- gas-phase dissociative attachment (e + SiH3OO → SiH3⁻ + O2), parent molecule: silylperoxyl radical: ωB97M-V//ωB97X-D3(BJ) (remark: not checked against measurements) thermochemical threshold energy at 0 K 0.69 eV
- amorphous Ga-Zn oxide (Ga:Zn = 1:1), Zn atom (bonded to 4 O; to 5 O without the defect; 3.39 Å from the defect) at an O vacancy holding one H (charge +1; as H on metal; the missing O was bonded to 1 Ga and 3 Zn; nearest metals Zn at 1.7 Å, Zn at 1.8 Å, Zn at 2.6 Å, Ga at 3.2 Å and Ga at 3.2 Å): r2SCAN (remark: such values missed their lab check; a learned potential made the glass; includes a lasting rearrangement of the glass; the sign means little, as η is near 1) quadrupole coupling C_Q of ⁶⁷Zn -13.3 MHz, field-gradient asymmetry η 0.99
- one Ru atom adsorbed on two Pd monolayers grown pseudomorphically on W(110): RPBE (remark: the same calculation in r2SCAN+rVV10 missed its lab check on metal adatoms; the adatom is metastable, as it's lower once it enters or rearranges the surface; the added element's arrangement is assumed) adsorption energy from the free atom (negative if bound) -3.741 eV
- β-Si3N4(0001) surface bearing 6.0 OH and 6.0 NH per square nanometer, ordered monolayer of the silanetriol C8H20O3Si (O-H* + R-Si(OH)3 → O-Si(OH)2R* + H2O, R = octyl), Γ = 2 molecules nm⁻², 1/cell: optB88-vdW on rev-vdW-DF2 geometries (remark: this kind of calculation missed its lab check; such changes were mostly too negative; the silanes aren't cross-linked) change in work function on coating (the step in the vacuum level, with no band bending) -0.81 eV